Crystal & Space group & Case & Functional & Remark & Result \\
\hline
dried amorphous SiO2, with strained, exposed Si and 1.4 free OH per nm² & - & reaction O-H* + SiMe3(NMe2) → O-SiMe3* + HNMe2 (SiMe3(NMe2) = (dimethylamino)trimethylsilane), 1.45 nm² cell & r2SCAN+rVV10 & not checked against measurements; one patch of a glass that a learned potential made; the slab has a lower form & final-state energy with products adsorbed, relative to reactants at infinite separation -1.52 eV; reaction energy including product desorption, relative to the separated reactants -1.03 eV; E$_{des}$ of the gaseous product 0.49 eV \\
Cl(ads) on bare Rh(111), atomic adsorption & - & coverage 1.01 per nm² & r2SCAN+rVV10 & - & shortest interfacial Cl-Rh bond, adsorbate Cl to substrate Rh 2.41 angstrom \\
wurtzite AlN:Sc with 50% cation substitution and Sc columns running along the c axis & - & stress-free, Al24Sc24N48 cell, single domain & r2SCAN & uncertain, as one strain is very soft & piezo coefficient d31 -21.0 pm/V; piezo coefficient d15 -1.5 pm/V \\
otherwise H-covered Si(001)-2×1 & - & reaction PH3(g) → PH2* + H* (dissociative adsorption) at the two atoms of one dimer (bare Si and bare Si), 2.36 nm² cell & HSE06-D3(BJ)//r2SCAN+rVV10 & r2SCAN+rVV10 missed its lab check on barriers & energy barrier measured from the adsorbed state 0.64 eV; ΔE$_{TS}$ with reactants at infinite separation as reference -0.59 eV; activation energy for the back reaction 1.97 eV \\
single gas-phase pair of neutral Si and Tc atoms & - & lowest electronic state found, spin-unrestricted & scalar-relativistic r2SCAN & - & spin-squared expectation value ⟨S²⟩ at 1.8 Å 3.83; spin-squared expectation value ⟨S²⟩ at 2 Å 3.97 \\
clean Pt(111) & - & reaction C5H14NSi* + H2O → SiMe3(NMe2) + OH* at a full inhibitor layer of (dimethylamino)trimethylsilane (bound by SiMe3(NMe2) → SiC5H14N* + ½ H2; 1.8 per nm²), 1.67 nm² cell & optB88-vdW//r2SCAN+rVV10 & r2SCAN+rVV10 missed its lab check on layers' densities and losses & reaction barrier from the adsorbed state 1.54 eV; ΔE‡ relative to the separated reactants 1.18 eV; final-state energy with products adsorbed, relative to reactants at infinite separation 0.44 eV; reaction energy including product desorption, relative to the separated reactants 1.56 eV; E$_{des}$ of the gaseous product 1.12 eV \\
CH on P's site in free-standing monolayer phosphorene & - & - & r2SCAN+rVV10 & - & most stable charge state for E$_F$ at midgap 0.00 e \\
B$_4$C (boron carbide) & Cm, monoclinic & aluminum interstitial & r2SCAN & the spin is unsure; a lower state may be missing & number of unpaired spins in charge state +3 0.0; number of unpaired spins in charge state +2 1; number of unpaired spins in charge state +1 0.0; number of unpaired spins in charge state -1 0.0; number of unpaired spins in charge state -2 1; Al local moment for q = +2 (PAW sphere) 0.00 μB \\
hydroxylated monoclinic ZrO2(-111), with 4.5 bridging OH per nm² & - & reaction OH* + EtOH → OEt* + H2O (EtOH = ethanol), 1.33 nm² cell, gas at 10 Pa & transition-state theory on ωB97M-V//r2SCAN+rVV10 & r2SCAN+rVV10 missed its lab check on sticking probabilities; an upper limit; no saddle was found & log10 of the reactive sticking coefficient at 250 °C -0.1 \\
the reaction MoOCl4* → MoOCl3* + Cl* on Mo(321) precovered with 10.8 O per nm² & - & 1.11 nm² cell & RPBE//rev-vdW-DF2 & the barrier may be too high, as the path starts above the reactants' lowest state; the layer rearranges into a higher form than its reference, and a lower one may exist & energy of the activated complex relative to the reactant in the gas phase -0.22 eV; change in transition-state energy from the clean surface, with both energies relative to the gas 4.37 eV \\
first intermediate in the aqueous cleavage of the Si-N bond of Si(OH)3-NHSiH3 (a cluster model of silicon nitride) by NH2OH (by its O) & - & 3 further explicit waters, etchant at 1 mol/L, associative path; at this point: adduct & ωB97M-V/SMD//B3LYP-D4 & - & Wiberg index of the scissile Si–N bond to the leaving group 0.39; intrinsic atomic orbital (IAO) charge on the Si center 1.81 e; partial charge on the leaving nitrogen from intrinsic atomic orbital analysis -0.93 e \\
lone titanium (Ti) atom on free-standing pristine monolayer 1H-WSe$_2$, lattice stretched 6% in both in-plane directions & - & where it lands, in a periodic sheet of 81 atoms & r2SCAN+rVV10 & the spin state depends on the k-mesh & HOMO energy referenced to vacuum at the atom-bearing face -4.15 eV; E$_{LUMO}$ − E$_{vac}$ (atom side) -3.97 eV \\
Fe_2 cluster on the clean m-HfO$_2$($\bar{1}$11) surface & - & lowest form found, unreacted with the surface & r2SCAN+rVV10 & this method missed its lab check & energy per metal atom referenced to the bulk phase of the metal 2.31 eV; per-atom atomisation energy of the adsorbed cluster into gas-phase atoms, leaving the clean slab 2.57 eV \\
gaseous Co(SiH3)(CO)3 & - & name: tricarbonyl(silyl)cobalt & ωB97X-D3(BJ) & - & cobalt–silicon distance 2.115 angstrom; shortest center-to-ligand Co-C distance 1.767 angstrom; longest Co–C distance from the central atom to a ligand 1.799 angstrom; smallest ∠(C–Co–C) 100 deg; widest C–Co–C angle 129 deg; smallest C–Co–Si bond angle 91 deg \\
an extra Cu atom in amorphous TiO2 & - & charge +1, Fermi level at mid-gap, mean over cells' lowest sites & PBEsol on r2SCAN geometries & not checked against measurements; a learned potential made the glass & incorporation energy with respect to bulk Cu -0.21 eV; solution energy with a gas-phase Cu atom as reference -4.29 eV \\
a shorted capacitor of wurtzite GaN (0001) between Au(111) electrodes & - & 8 cation planes thick, fcc Au strained to fit the film, abrupt single-domain model & HSE06 band edges on the r2SCAN+rVV10 line-up & this method missed its lab check; in GaN, electron barriers came out too high and hole barriers too low & Φ$_n$ (P pointing away from the interface) 2.14 eV; electron barrier Φ$_e$ at the interface with positive bound polarization charge 1.33 eV; hole barrier Φ$_h$ at the interface with negative bound polarization charge 1.14 eV; hole barrier height for polarization directed toward the interface 1.96 eV \\
wurtzite-type AlN(0001) layer contacted on both sides by grounded MoSi$_2$(110) electrodes & - & 8 cation planes thick, tetragonal MoSi2 strained to fit the film, abrupt single-domain model & r2SCAN+rVV10 & this method missed its lab check; an electrode reconstructed; includes any change in the interface's bonding & change in electron barrier height on polarisation reversal (pointing away from the electrode minus towards it) 0.07 eV; ferroelectric modulation of the electron barrier height after scaling to a thick film (polarisation away from minus towards the electrode) 0.07 eV; effective electrode screening length (λ$_{eff}$) 0.002 angstrom \\
unsupported 6-cation-layer slab model of the brookite TiO$_2$ (001) surface & - & indexed on a 9.2 × 5.4 × 5.1 Å cell, bare & r2SCAN on r2SCAN+rVV10 geometries & not checked against measurements; these methods wrongly put other TiO2 phases below rutile & E − E$_{bulk}$(rutile, P42/mnm) 269.2 meV per cation; E$_{bulk}$(parent crystal) − E$_{bulk}$(rutile, P42/mnm) -28.7 meV per cation \\
ionizing collision of an electron with a free WClBr2 molecule producing WBr2 + Cl⁺ + 2e & - & - & r2SCAN-D4//ωB97X-D3(BJ) & not checked against measurements & thermodynamic threshold (T = 0 K) 17.53 eV \\
scandium-doped wurtzite GaN (41.7% of cation sites) with dopants filling consecutive basal planes in turn & - & stress-free, Ga28Sc20N48 cell, single domain & PBEsol & not checked against measurements & elastic tensor component C$_{11}$ 267 GPa; elastic tensor component C$_{12}$ 119 GPa; elastic tensor component C$_{13}$ 115 GPa; elastic tensor component C$_{33}$ 251 GPa; elastic tensor component C$_{44}$ 57 GPa \\
C54-titanium disilicide & - & silicon on the titanium site & PBEsol & not checked against measurements & hydrostatic strain-induced shift in formation energy at ΔV/V = -1.5% -6 meV; hydrostatic strain-induced shift in formation energy at ΔV/V = +1.5% -5 meV; change in defect formation energy at -2% biaxial strain in the (001) plane -158 meV; change in defect formation energy at +2% biaxial strain in the (001) plane 58 meV; change in defect formation energy at -1% strain under uniaxial stress along [100] -53 meV; change in defect formation energy at +1% strain under uniaxial stress along [100] 35 meV \\
the gas-phase dissociation LaBr3⁻ → LaBr2 + Br⁻ & - & - & ωB97M-V//ωB97X-D3(BJ) & not checked against measurements & dissociation energy at 0 K 3.04 eV \\
O_i in amorphous InGaZnO$_4$ with a low mass density of 4.75 g/cm³ & - & at a site where it rests at charge 0 as a peroxide ion, with O bonded to Ga at 1.90 Å, Ga at 1.95 Å, and O bonded to Zn at 2.07 Å, In at 2.33 Å, Fermi level at the conduction band minimum, against ½O2 & DD-PBE0 & a learned potential made the glass; not checked against measurements, and a related check on crystals missed; one site in one model & E^f (q = 0) 1.00 eV; E^f (q = -2) -2.39 eV \\
ZrO$_2$ in the antipolar Pbca phase with Y substituting on 6.25% of cation sites and O-site vacancies on 1.56% (compensating) plus 1.56% (uncompensated) of O sites & - & stress-free, one quasi-random Zr30Y2O62 cell & r2SCAN+rVV10 & not checked against measurements & energy difference from the polar Pca2_1 phase, E − E(Pca2_1) -8.3 meV per formula unit \\